Crystal, Space group, Case, Theory, Remark, Result
LaPt2Zn5, Immm, -, r2SCAN, -, EFG V_zz (Pt) -9.76 ×10²¹ V/m²; Pt-site field-gradient asymmetry parameter 0.85
rhombohedral HgGa4Sb4Te, "R3m, no. 160", "point defect Va_Ga, 3a (0, 0, 0.2)", HSE06, -, acceptor level (0/1-) above E_v 0.02 eV; acceptor level (0/1-) below E_c 0.55 eV
monoclinic BaSi(PO4)2, "C2/m, no. 12", point defect Pr_Ba, r2SCAN with HSE06 band edges, -, ZPL energy for hole capture by the 0 charge state 5.48 eV; reorganization energy for hole capture by the q = 0 defect 0.84 eV; mean phonon energy ħω for hole capture at q = 0 79 meV; Huang–Rhys factor (lower bound) for hole capture in the 0 charge state 10.7; classical barrier ΔE_b for non-radiative hole capture in the 0 charge state 6.40 eV; emission peak energy for radiative hole capture in charge state 0 4.64 eV
CuRhSnS4, Imma, holes, HSE06 + SOC, -, "Seebeck coefficient (1e+18 cm⁻³ doping, 600 K) 727 μV K⁻¹; Seebeck coefficient (1e+19 cm⁻³ doping, 600 K) 529 μV K⁻¹; Seebeck coefficient (1e+20 cm⁻³ doping, 600 K) 334 μV K⁻¹; Seebeck coefficient (1e+21 cm⁻³ doping, 600 K) 165 μV K⁻¹"
trigonal Ba3BiFe2O8, "P-3m1, no. 164", -, r2SCAN + SOC, -, orbital moment of Fe for c-axis magnetisation 0.015 Bohr magnetons; orbital moment of Fe for a-axis magnetisation 0.015 Bohr magnetons
amorphous O60La20Al20, -, "point defect Se_Al, site average", HSE06, this method failed its lab check; a learned potential made the glass, donor level (1+/0) above E_v 3.34 eV; donor level (1+/0) below E_c 1.93 eV
alpha-Sr3(PO4)2, R-3m, at 300 K, r2SCAN, -, a-axis κ_ph within one 100 nm crystallite 1.7 W/mK; b-axis lattice thermal conductivity of a single 100 nm grain 1.7 W/mK
Ba4PtGa4, P42/nmc, -, r2SCAN, -, EFG V_zz (Pt) -45.9 ×10²¹ V/m²; Pt-site field-gradient asymmetry parameter 0.00
R-3m KLaTe2(01-12) on I-42m Zr3GeO8(101), -, -, r2SCAN+rVV10, -, ideal work of separation 1.00 J m-2; interface dipole potential step ΔV 1.90 eV
orthorhombic Co3Ir, "Imm2, no. 44", -, r2SCAN, -, EFG V_zz (Ir) -4.88 ×10²¹ V/m²; Ir-site field-gradient asymmetry parameter 0.43; Ir quadrupolar coupling magnitude 96.2 MHz; highest zero-field quadrupole resonance frequency of the Ir nuclei 49.6 MHz
trigonal Sr3Fe2IrO9, "P-3m1, no. 164", -, r2SCAN + SOC, -, orbital moment of Fe for c-axis magnetisation 0.018 Bohr magnetons; orbital moment of Ir for c-axis magnetisation -0.005 Bohr magnetons; orbital moment of Fe for a-axis magnetisation 0.017 Bohr magnetons; orbital moment of Ir for a-axis magnetisation -0.006 Bohr magnetons
Mg2GeO4, Pnma, "Mg on Ge's site, in the growth that favours it most", r2SCAN with HSE06 band edges, further charges may be stable, formation energy (E_F = E_g/2) 3.56 eV
NiIr, R-3m, -, r2SCAN, -, Ir quadrupolar coupling magnitude 111 MHz; highest zero-field quadrupole resonance frequency of the Ir nuclei 55.4 MHz
beta-HgS, F-43m, P on S's site, HSE06, further charges may be stable, double donor level (2+/1+) above E_v 0.11 eV; double donor level (2+/1+) below E_c 0.28 eV; transition level (1+/1-) above E_v 0.32 eV; transition level (1+/1-) below E_c 0.08 eV
I41md NbP(001) on Fm-3m CsH(100), -, -, r2SCAN+rVV10, -, minimum distance across the interface d_min 3.43 Å; interface dipole potential step ΔV 1.47 eV
I41md TaP(001) on P21/m Ta2Se3(10-1), -, -, r2SCAN+rVV10, the work of separation and contact potential missed their lab checks, ideal work of separation 0.83 J m-2; contact potential difference Φ(film) − Φ(substrate) -0.19 eV